DFT results

At the DFT (PBEsol) level, In<sub>6</sub>P<sub>2</sub>As<sub>3</sub>Sb [#10] shows an a-axis lattice constant of 6.874 Å, a lattice parameter b of 3.976 Å, a lattice parameter c of 9.949 Å, a theoretical density of 6.701 g/cm3, an average nearest-neighbour interatomic distance of 2.787 Å and an angle β between the conventional lattice vectors a and c of 90.01 °.
At the DFT (r2SCAN) level, Zn8AuP15 [P1] shows an a-axis lattice constant of 7.270 Å, a lattice parameter b of 7.756 Å and a lattice parameter c of 8.715 Å.
At the DFT (r2SCAN) level, Ag incorporated on the Ni sublattice in HfNi<sub>2</sub>Si<sub>2</sub> [#139] (site fraction 1/10) shows an a-axis lattice constant of 3.744 Å, a lattice parameter c of 9.752 Å, an avg. dopant–NN distance (4 neighbors) of 2.400 Å and a ΔV<sub>atom</sub>/V<sub>atom</sub> of 2.429 %.
According to r2SCAN+D3(BJ), Ta3Te2 [I4/mmm] has an a-axis lattice constant of 3.475 Å, a lattice parameter c of 18.41 Å, a theoretical density of 11.92 g/cm3, an average nearest-neighbour interatomic distance of 2.878 Å and an average distance between Te and its 5 nearest neighbours of 2.916 Å.
According to DFT (r2SCAN), Ag substituting for Mg in MgSc2SnO6 [R3] (1 in 4) has an a-axis lattice constant of 5.325 Å, a lattice parameter c of 14.31 Å, an avg. dopant–NN distance (6 neighbors) of 2.279 Å and a ΔV<sub>atom</sub>/V<sub>atom</sub> of 1.940 %.
According to DFT (r2SCAN), SrCa<sub>2</sub>WN<sub>4</sub> [#31] has an a-axis lattice constant of 7.799 Å, a lattice parameter b of 6.479 Å and a lattice parameter c of 5.545 Å.
According to DFT (PBEsol), La<sub>3</sub>Ru<sub>2</sub>Sn<sub>7</sub> [#10] has an a-axis lattice constant of 4.678 Å, a lattice parameter b of 4.642 Å and a lattice parameter c of 14.06 Å.
According to DFT (r2SCAN), W<sub>3</sub>Si<sub>4</sub> [#139] has an a-axis lattice constant of 3.182 Å, a lattice parameter c of 19.00 Å, a theoretical density of 11.46 g/cm3, an average nearest-neighbour interatomic distance of 2.576 Å and a shortest interatomic distance of 2.563 Å.